SiH2(NEt2)2 adsorbed on hydroxylated wurtzite ZnO(0001), with 5.6 bridging OH per nm², coverage 0.69 per nm², intact by r2SCAN+rVV10 (remark: the slab has an unscreened polarization field; a bond of the surface opens) -> shortest bond from adsorbate N to surface Zn 2.11 Å, shortest bond from adsorbate H to surface Zn 1.79 Å, shortest bond from adsorbate Si to surface O 1.62 Å, largest change in Si-N bond length on adsorption 0.299 Å, largest change in Si-H bond length on adsorption 0.080 Å, largest change in C-N bond length on adsorption 0.026 Å